Formula; Space group; System; Method; E_f [eV]
orthorhombic ordered Sc0.25Al0.75N; Pmm2, No. 25; V_Sc^{0}, 32-atom host supercell, chemical potentials taken from the elemental phases; MACE-MPA-0 (machine-learned potential); 8.13